## Sn4Ni3Th3 (I-43d, cubic), (110) surface plane
r2SCAN results
adsorption energy of O by r2SCAN: -2.39 eV
adsorption energy of C by r2SCAN: 2.20 eV
adsorption energy of C less that of O by r2SCAN: 4.59 eV